Calculated properties

Compound	Space group	System	Method	Remark	Result
nickel monoaluminide	Pm-3m	suspended (110)-oriented film, 3.04 nm in thickness,, 15 layers of atoms, upper face decorated with ordered nitrogen adatoms (8.6 nm⁻²), J ∥ [001], T = 300 K	PBEsol on rescaled r2SCAN geometries	not checked against measurements	conductance per unit width in the ballistic limit (Fermi energy shifted by -0.2 eV) 33.0 G₀/nm; conductance per unit width in the ballistic limit (Fermi energy shifted by -0.1 eV) 33.4 G₀/nm; conductance per unit width in the ballistic limit (Fermi energy shifted by +0.1 eV) 30.4 G₀/nm; conductance per unit width in the ballistic limit (Fermi energy shifted by +0.2 eV) 28.8 G₀/nm
scandium trialuminide	Pm-3m	suspended (110)-oriented film, 0.72 nm in thickness,, 5-atomic-layer slab, Al termination on both surfaces, ordered F overlayer adsorbed on the upper one at a coverage of 4.2 atoms/nm², 300 K, current ∥ [001]	r2SCAN	not checked against measurements	ballistic-limit G/W 6.35 G₀/nm; ballistic conductance normalised to cross-sectional area 0.681 ×10¹⁵ S/m²; (G_bal/A)/(G_bal/A)_bulk 1.17; bulk-normalized conductivity (CRTA, same τ as bulk) 0.798; ballistic conductance ratio G/G_clean (same crystallographic direction) 0.861
WSi2	I4/mmm	free-standing 1.36 nm thick (110) film, 6 atomic layers, 300 K, current along [1-1-1]	PBEsol on rescaled r2SCAN geometries	not checked against measurements	ballistic-limit G/W 8.34 G₀/nm; ballistic conductance normalised to cross-sectional area 0.474 ×10¹⁵ S/m²; (G_bal/A)/(G_bal/A)_bulk 2.83; bulk-normalized conductivity (CRTA, same τ as bulk) 1.31
IrAl	Pm-3m	free-standing 1.05 nm thick (100) film, 7 atomic layers, both faces Al-terminated, 300 K, current along [011]	RPBE on rescaled r2SCAN geometries	not checked against measurements	ballistic-limit G/W 6.56 G₀/nm; ballistic conductance normalised to cross-sectional area 0.479 ×10¹⁵ S/m²; (G_bal/A)/(G_bal/A)_bulk 1.49; bulk-normalized conductivity (CRTA, same τ as bulk) 1.09; ratio of majority-spin to total ballistic conductance 64 %
silver	Fm-3m	suspended (100)-oriented film, 0.62 nm in thickness,, at 300 K, for charge transport in the [001] direction in a slab of 3 atomic planes	PBEsol + non-self-consistent spin-orbit coupling on rescaled r2SCAN geometries	not checked against measurements	conductance per unit width in the ballistic limit (Fermi energy shifted by -0.2 eV) 6.65 G₀/nm; conductance per unit width in the ballistic limit (Fermi energy shifted by -0.1 eV) 6.88 G₀/nm; conductance per unit width in the ballistic limit (Fermi energy shifted by +0.1 eV) 7.49 G₀/nm; conductance per unit width in the ballistic limit (Fermi energy shifted by +0.2 eV) 7.57 G₀/nm
molybdenum	Im-3m	suspended (100)-oriented film, 1.1 nm in thickness,, 7 layers of atoms, upper face decorated with ordered fluorine adatoms (10.1 nm⁻²), J ∥ [011], T = 300 K	r2SCAN	not checked against measurements; its moments are unsure; a lower magnetic state may have been missed	ballistic-limit G/W 11.6 G₀/nm; ballistic conductance normalised to cross-sectional area 0.814 ×10¹⁵ S/m²; (G_bal/A)/(G_bal/A)_bulk 0.707; bulk-normalized conductivity (CRTA, same τ as bulk) 0.355
niobium disilicide	P6222	suspended (0001)-oriented film, 0.66 nm in thickness,, at 300 K, for charge transport in the [11-20] direction in a slab of 3 atomic planes	PBEsol on rescaled r2SCAN geometries	not checked against measurements	ballistic-limit G/W 5.22 G₀/nm; ballistic conductance normalised to cross-sectional area 0.617 ×10¹⁵ S/m²; (G_bal/A)/(G_bal/A)_bulk 1.71; bulk-normalized conductivity (CRTA, same τ as bulk) 1.46
cobalt disilicide	Fm-3m	suspended (100)-oriented film, 1.24 nm in thickness,, 9-atomic-layer slab, Si termination on both surfaces, ordered H overlayer adsorbed on the upper one at a coverage of 7.1 atoms/nm², 300 K, current ∥ [011]	RPBE on rescaled r2SCAN geometries	not checked against measurements	conductance per unit width in the ballistic limit (Fermi energy shifted by -0.2 eV) 13.2 G₀/nm; conductance per unit width in the ballistic limit (Fermi energy shifted by -0.1 eV) 13.1 G₀/nm; conductance per unit width in the ballistic limit (Fermi energy shifted by +0.1 eV) 11.5 G₀/nm; conductance per unit width in the ballistic limit (Fermi energy shifted by +0.2 eV) 10.8 G₀/nm
TiSi	Pnma	free-standing 1.25 nm thick (001) film, 20 atomic layers, both faces Si/Ti-terminated and cut 1.13 Å above the next Si/Ti layer, 300 K, current along [100]	RPBE on rescaled r2SCAN geometries	not checked against measurements	ballistic-limit G/W 3.66 G₀/nm; ballistic conductance normalised to cross-sectional area 0.225 ×10¹⁵ S/m²; (G_bal/A)/(G_bal/A)_bulk 0.925; bulk-normalized conductivity (CRTA, same τ as bulk) 0.402
platinum	Fm-3m	suspended (111)-oriented film, 0.45 nm in thickness,, at 300 K, for charge transport in the [1-21] direction in a slab of 2 atomic planes	PBEsol	not checked against measurements	ballistic-limit G/W 11.8 G₀/nm; ballistic conductance normalised to cross-sectional area 2.02 ×10¹⁵ S/m²; (G_bal/A)/(G_bal/A)_bulk 0.931; bulk-normalized conductivity (CRTA, same τ as bulk) 0.868
Ir	Fm-3m	free-standing 1.11 nm thick (111) film, 5 atomic layers, with 7.8 H atoms/nm² adsorbed in an ordered layer on the top face, 300 K, current along [10-1]	PBEsol on rescaled r2SCAN geometries	not checked against measurements	conductance per unit width in the ballistic limit (Fermi energy shifted by -0.2 eV) 21.6 G₀/nm; conductance per unit width in the ballistic limit (Fermi energy shifted by -0.1 eV) 22.4 G₀/nm; conductance per unit width in the ballistic limit (Fermi energy shifted by +0.1 eV) 20.3 G₀/nm; conductance per unit width in the ballistic limit (Fermi energy shifted by +0.2 eV) 20.1 G₀/nm
titanium nitride	Fm-3m	suspended (100)-oriented film, 4.02 nm in thickness,, at 300 K, for charge transport in the [001] direction in a slab of 19 atomic planes	r2SCAN	not checked against measurements	conductance per unit width in the ballistic limit (Fermi energy shifted by -0.2 eV) 54.0 G₀/nm; conductance per unit width in the ballistic limit (Fermi energy shifted by -0.1 eV) 55.7 G₀/nm; conductance per unit width in the ballistic limit (Fermi energy shifted by +0.1 eV) 58.4 G₀/nm; conductance per unit width in the ballistic limit (Fermi energy shifted by +0.2 eV) 60.8 G₀/nm
copper	Fm-3m	suspended (111)-oriented film, 1.24 nm in thickness,, at 300 K, for charge transport in the [1-21] direction in a slab of 6 atomic planes	PBEsol on rescaled r2SCAN geometries	not checked against measurements	conductance per unit width in the ballistic limit (Fermi energy shifted by -0.2 eV) 17.6 G₀/nm; conductance per unit width in the ballistic limit (Fermi energy shifted by -0.1 eV) 17.9 G₀/nm; conductance per unit width in the ballistic limit (Fermi energy shifted by +0.1 eV) 18.4 G₀/nm; conductance per unit width in the ballistic limit (Fermi energy shifted by +0.2 eV) 18.6 G₀/nm
ruthenium monosilicide	Pm-3m	suspended (111)-oriented film, 0.42 nm in thickness,, 5 atomic planes, both outermost planes Si, [10-1] transport at 300 K	PBEsol on rescaled r2SCAN geometries	not checked against measurements	conductance per unit width in the ballistic limit (Fermi energy shifted by -0.2 eV) 3.91 G₀/nm; conductance per unit width in the ballistic limit (Fermi energy shifted by -0.1 eV) 4.18 G₀/nm; conductance per unit width in the ballistic limit (Fermi energy shifted by +0.1 eV) 5.09 G₀/nm; conductance per unit width in the ballistic limit (Fermi energy shifted by +0.2 eV) 3.95 G₀/nm
CoSi	P213	free-standing 1.27 nm thick (111) film, 20 atomic layers, unlike faces with the top one Co-terminated and cut 0.71 Å above the next Si layer, 300 K, current along [1-21]	PBEsol on rescaled r2SCAN geometries	not checked against measurements; functionals differ widely on its moments	ballistic-limit G/W 3.36 G₀/nm; ballistic conductance normalised to cross-sectional area 0.206 ×10¹⁵ S/m²; (G_bal/A)/(G_bal/A)_bulk 2.68; bulk-normalized conductivity (CRTA, same τ as bulk) 1.63; ratio of majority-spin to total ballistic conductance 38 %
nickel monosilicide	Pnma	suspended (010)-oriented film, 3 nm in thickness,, at 300 K, for charge transport in the [001] direction in a slab of 18 atomic planes	PBEsol on rescaled r2SCAN geometries	not checked against measurements	ballistic-limit G/W 16.4 G₀/nm; ballistic conductance normalised to cross-sectional area 0.424 ×10¹⁵ S/m²; (G_bal/A)/(G_bal/A)_bulk 0.830; bulk-normalized conductivity (CRTA, same τ as bulk) 0.596
ruthenium	P63/mmc	suspended (11-20)-oriented film, 0.27 nm in thickness,, at 300 K, for charge transport in the [0001] direction in a slab of 2 atomic planes	r2SCAN	not checked against measurements; magnetic here, unlike the bulk, perhaps spuriously; functionals differ widely on its moments	ballistic-limit G/W 3.38 G₀/nm; ballistic conductance normalised to cross-sectional area 0.966 ×10¹⁵ S/m²; (G_bal/A)/(G_bal/A)_bulk 0.575; bulk-normalized conductivity (CRTA, same τ as bulk) 0.240; ratio of majority-spin to total ballistic conductance 45 %
molybdenum phosphide	P-6m2	suspended (0001)-oriented film, 0.8 nm in thickness,, 5 atomic planes, both outermost planes P, [1-100] transport at 300 K	PBEsol + non-self-consistent spin-orbit coupling on rescaled r2SCAN geometries	not checked against measurements	conductance per unit width in the ballistic limit (Fermi energy shifted by -0.2 eV) 10.2 G₀/nm; conductance per unit width in the ballistic limit (Fermi energy shifted by -0.1 eV) 9.93 G₀/nm; conductance per unit width in the ballistic limit (Fermi energy shifted by +0.1 eV) 5.65 G₀/nm; conductance per unit width in the ballistic limit (Fermi energy shifted by +0.2 eV) 3.73 G₀/nm
copper dialuminide	I4/mcm	suspended (101)-oriented film, 0.75 nm in thickness,, conduction along [1-1-1] at 300 K, slab of 12 atomic layers cleaved to leave Al 0.34 Å above the underlying Cu plane on each face, ordered array of 4.3 H adatoms per nm² on the upper face	PBEsol on rescaled r2SCAN geometries	not checked against measurements	ballistic-limit G/W 4.90 G₀/nm; ballistic conductance normalised to cross-sectional area 0.506 ×10¹⁵ S/m²; (G_bal/A)/(G_bal/A)_bulk 0.515; bulk-normalized conductivity (CRTA, same τ as bulk) 0.282; ballistic conductance ratio G/G_clean (same crystallographic direction) 0.758
ZrN	Fm-3m	free-standing 1.15 nm thick (100) film, 5 atomic layers, 300 K, current along [011]	PBEsol + non-self-consistent spin-orbit coupling on rescaled r2SCAN geometries	not checked against measurements	conductance per unit width in the ballistic limit (Fermi energy shifted by -0.2 eV) 14.6 G₀/nm; conductance per unit width in the ballistic limit (Fermi energy shifted by -0.1 eV) 14.9 G₀/nm; conductance per unit width in the ballistic limit (Fermi energy shifted by +0.1 eV) 15.6 G₀/nm; conductance per unit width in the ballistic limit (Fermi energy shifted by +0.2 eV) 15.5 G₀/nm
Co	Fm-3m	free-standing 1.73 nm thick (100) film, 10 atomic layers, 300 K, current along [001]	PBEsol	not checked against measurements	conductance per unit width in the ballistic limit (Fermi energy shifted by -0.2 eV) 32.4 G₀/nm; conductance per unit width in the ballistic limit (Fermi energy shifted by -0.1 eV) 32.8 G₀/nm; conductance per unit width in the ballistic limit (Fermi energy shifted by +0.1 eV) 33.3 G₀/nm; conductance per unit width in the ballistic limit (Fermi energy shifted by +0.2 eV) 33.4 G₀/nm
rhodium aluminide	Pm-3m	suspended (111)-oriented film, 3.01 nm in thickness,, 35 atomic planes, both outermost planes Al, [10-1] transport at 300 K	PBEsol on rescaled r2SCAN geometries	not checked against measurements	ballistic-limit G/W 14.5 G₀/nm; ballistic conductance normalised to cross-sectional area 0.374 ×10¹⁵ S/m²; (G_bal/A)/(G_bal/A)_bulk 0.886; bulk-normalized conductivity (CRTA, same τ as bulk) 0.673
titanium disilicide	Fddd	suspended (111)-oriented film, 1.24 nm in thickness,, a < b < c setting, 20 atomic planes, Si-terminated top and bottom, as-cut spacing of 0.28 Å to the next Si plane, 300 K, I ∥ [1-10]	RPBE on rescaled r2SCAN geometries	not checked against measurements; partly reconstructed from the ideal cut	ballistic-limit G/W 7.30 G₀/nm; ballistic conductance normalised to cross-sectional area 0.451 ×10¹⁵ S/m²; (G_bal/A)/(G_bal/A)_bulk 0.736; bulk-normalized conductivity (CRTA, same τ as bulk) 0.389
tantalum nitride	P-6m2	suspended (0001)-oriented film, 0.72 nm in thickness,, 5 atomic planes, both outermost planes Ta, [11-20] transport at 300 K	r2SCAN	not checked against measurements; magnetic here, unlike the bulk, perhaps spuriously; functionals differ widely on its moments; another spin state competes	ballistic-limit G/W 6.12 G₀/nm; ballistic conductance normalised to cross-sectional area 0.657 ×10¹⁵ S/m²; (G_bal/A)/(G_bal/A)_bulk 18.4; bulk-normalized conductivity (CRTA, same τ as bulk) 18.2; ratio of majority-spin to total ballistic conductance 20 %
niobium arsenide	I41md	suspended (001)-oriented film, 0.59 nm in thickness,, 4 atomic layers thick, inequivalent surfaces, Nb-terminated top covered by an ordered fluorine overlayer at 8.3 atoms nm⁻², T = 300 K, current ∥ the more conductive in-plane ⟨100⟩ axis	PBEsol on rescaled r2SCAN geometries	not checked against measurements; functionals differ widely on its moments	ballistic-limit G/W 5.68 G₀/nm; ballistic conductance normalised to cross-sectional area 0.753 ×10¹⁵ S/m²; (G_bal/A)/(G_bal/A)_bulk 13.9; bulk-normalized conductivity (CRTA, same τ as bulk) 10.6; ballistic conductance ratio G/G_clean (same crystallographic direction) 1.42
osmium	P63/mmc	suspended (0001)-oriented film, 1.51 nm in thickness,, at 300 K, for charge transport in the [1-100] direction in a slab of 7 atomic planes	RPBE on rescaled r2SCAN geometries	not checked against measurements	ballistic-limit G/W 26.4 G₀/nm; ballistic conductance normalised to cross-sectional area 1.34 ×10¹⁵ S/m²; (G_bal/A)/(G_bal/A)_bulk 1.20; bulk-normalized conductivity (CRTA, same τ as bulk) 1.01
rhodium	Fm-3m	suspended (100)-oriented film, 0.76 nm in thickness,, at 300 K, for charge transport in the [011] direction in a slab of 4 atomic planes	PBEsol on rescaled r2SCAN geometries	not checked against measurements; functionals differ widely on its moments	conductance per unit width in the ballistic limit (Fermi energy shifted by -0.2 eV) 21.0 G₀/nm; conductance per unit width in the ballistic limit (Fermi energy shifted by -0.1 eV) 23.6 G₀/nm; conductance per unit width in the ballistic limit (Fermi energy shifted by +0.1 eV) 19.0 G₀/nm; conductance per unit width in the ballistic limit (Fermi energy shifted by +0.2 eV) 15.0 G₀/nm
aluminum	Fm-3m	suspended (111)-oriented film, 0.69 nm in thickness,, 3 layers of atoms, upper face decorated with ordered oxygen adatoms (7.3 nm⁻²), J ∥ [10-1], T = 300 K	RPBE on rescaled r2SCAN geometries	not checked against measurements	ballistic-limit G/W 5.98 G₀/nm; ballistic conductance normalised to cross-sectional area 0.659 ×10¹⁵ S/m²; (G_bal/A)/(G_bal/A)_bulk 0.457; bulk-normalized conductivity (CRTA, same τ as bulk) 0.257; ballistic conductance ratio G/G_clean (same crystallographic direction) 0.558
cobalt aluminide	Pm-3m	suspended (111)-oriented film, 0.41 nm in thickness,, 5 atomic planes, both outermost planes Al, [1-21] transport at 300 K	PBEsol	not checked against measurements	ballistic-limit G/W 5.41 G₀/nm; ballistic conductance normalised to cross-sectional area 1.03 ×10¹⁵ S/m²; (G_bal/A)/(G_bal/A)_bulk 2.30; bulk-normalized conductivity (CRTA, same τ as bulk) 1.28
AlPt	P213	suspended (100)-oriented film, 1.46 nm in thickness,, 12 atomic planes, Al/Pt-terminated top and bottom, each cut 0.92 Å above the next Al/Pt plane, 300 K, J ∥ higher-σ in-plane <100> axis	PBEsol on rescaled r2SCAN geometries	not checked against measurements	ballistic-limit G/W 5.00 G₀/nm; ballistic conductance normalised to cross-sectional area 0.265 ×10¹⁵ S/m²; (G_bal/A)/(G_bal/A)_bulk 1.27; bulk-normalized conductivity (CRTA, same τ as bulk) 1.15
niobium phosphide	I41md	suspended (100)-oriented film, 1.17 nm in thickness,, at 300 K, for charge transport in the [001] direction in a slab of 7 atomic planes	PBEsol on rescaled r2SCAN geometries	not checked against measurements; functionals differ widely on its moments; very sensitive to the Fermi level	conductance per unit width in the ballistic limit (Fermi energy shifted by -0.2 eV) 2.78 G₀/nm; conductance per unit width in the ballistic limit (Fermi energy shifted by -0.1 eV) 2.36 G₀/nm; conductance per unit width in the ballistic limit (Fermi energy shifted by +0.1 eV) 2.00 G₀/nm; conductance per unit width in the ballistic limit (Fermi energy shifted by +0.2 eV) 2.69 G₀/nm
nickel disilicide	Fm-3m	suspended (110)-oriented film, 1.71 nm in thickness,, at 300 K, for charge transport in the [001] direction in a slab of 9 atomic planes	r2SCAN	not checked against measurements	ballistic-limit G/W 11.4 G₀/nm; ballistic conductance normalised to cross-sectional area 0.514 ×10¹⁵ S/m²; (G_bal/A)/(G_bal/A)_bulk 0.984; bulk-normalized conductivity (CRTA, same τ as bulk) 0.828